Simulation summary

Q: What does r2SCAN+rVV10 give for Ca5YWO7F5 (P1)?
A: The V/N is 14 Å³ per atom.